Formula & Space group & System & measured & Theory & Remark & Result \\
\hline
trigonal ordered GaSe$_{0.75}$S$_{0.25}$ & P3m1, #156 & - & - & PET-OMat-S+D3(BJ) (machine-learned potential) & - & wavenumber of the lowest-lying optical phonon at the Brillouin zone centre (negative if imaginary) 18.88 cm-1 \\
rhombohedral ordered In$_{0.4}$Ga$_{0.6}$P & R3m, #160 & - & - & GFN1-xTB (tight binding) & - & wavenumber of the lowest-lying optical phonon at the Brillouin zone centre (negative if imaginary) 37.48 cm-1 \\
half-Heusler hafnium nickel tin & - & -1.5% [111] uniaxial strain & - & PBE & - & wavenumber of the lowest-lying optical phonon at the Brillouin zone centre (negative if imaginary) 166.3 cm-1 \\
orthorhombic Ti$_{3}$TaSi$_{4}$ & Pmmm, #47 & - & - & PET-MAD-S 1.6 (machine-learned potential) & - & wavenumber of the lowest-lying optical phonon at the Brillouin zone centre (negative if imaginary) 40.45 cm-1 \\
monoclinic Ga$_{2}$B$_{3}$N$_{3}$As$_{2}$ & Cm, #8 & - & - & PET-MAD-S 1.6 (machine-learned potential) & - & wavenumber of the lowest-lying optical phonon at the Brillouin zone centre (negative if imaginary) -262.4 cm-1 \\
GdCr2Ge2 & I4/mmm & - & - & PET-OMat-S (machine-learned potential) & - & wavenumber of the lowest-lying optical phonon at the Brillouin zone centre (negative if imaginary) -61.10 cm-1 \\
rhombohedral FeAlO$_{3}$ & R32, #155 & under 6 GPa pressure & - & PET-OMat-S (machine-learned potential) & - & wavenumber of the lowest-lying optical phonon at the Brillouin zone centre (negative if imaginary) 203.2 cm-1 \\
orthorhombic CoAgSi$_{2}$ & Pmn2$_{1}$, #31 & - & - & PET-OMat-S (machine-learned potential) & - & wavenumber of the lowest-lying optical phonon at the Brillouin zone centre (negative if imaginary) 52.68 cm-1 \\
rhombohedral InSbSe$_{3}$ & R3m, #160 & under biaxial strain of -1.5% in the (0001) plane & - & r²SCAN+D3(BJ) & - & wavenumber of the lowest-lying optical phonon at the Brillouin zone centre (negative if imaginary) 43.65 cm-1 \\
cubic tungsten trisulphide & Pm$\bar{3}$m, #221 & +4.5% equibiaxial strain in (001), other strain components zero & - & r2SCAN & doubtful & wavenumber of the lowest-lying optical phonon at the Brillouin zone centre (negative if imaginary) -188.1 cm-1 \\
Heusler VMn2Al & Fm-3m & - & - & PBEsol & doubtful & wavenumber of the lowest-lying optical phonon at the Brillouin zone centre (negative if imaginary) 255.1 cm-1 \\
SiGe & Pmma & at 3 GPa & - & Tersoff (force field) & - & wavenumber of the lowest-lying optical phonon at the Brillouin zone centre (negative if imaginary) 180.4 cm-1 \\
α-PbO2-type silicon dioxide & - & - & SiO2 (amorphous): electronic permittivity = 2.098 (extrapolated from visible refractive index, refractive index dispersion); SiO2 (tridymite): refractive index = 1.47 (average) & PBEsol & - & wavenumber of the lowest-lying optical phonon at the Brillouin zone centre (negative if imaginary) 344.2 cm-1; one-third of the trace of the high-frequency dielectric tensor 3.533; n$_{∞}$ (orientational average) 1.879 \\
rhombohedral ScBiGa$_{2}$O$_{6}$ & R3, #146 & - & - & BLYP & - & wavenumber of the lowest-lying optical phonon at the Brillouin zone centre (negative if imaginary) 114.9 cm-1 \\
YPtBi & F-43m & -1.5% biaxial strain in the (111) plane & - & PET-OMat-S (machine-learned potential) & - & wavenumber of the lowest-lying optical phonon at the Brillouin zone centre (negative if imaginary) 108.0 cm-1 \\
tetragonal MnIr$_{6}$Ni$_{5}$ & P4/mmm, #123 & - & - & PET-OMat-S (machine-learned potential) & - & wavenumber of the lowest-lying optical phonon at the Brillouin zone centre (negative if imaginary) 46.28 cm-1 \\